Simulation summary

Q: What does PET-OMat-S (machine-learned potential) give for Cs2CeCl6 (space group P-3m1, No. 164)?
A: The G_H is 4.36 GPa, the E_Hill is 11.28 GPa, the elastic stiffness constant C11 is 19.25 GPa, the elastic stiffness constant C12 is 6.75 GPa, the elastic stiffness constant C13 is 4.37 GPa and the elastic stiffness constant C33 is 13.70 GPa.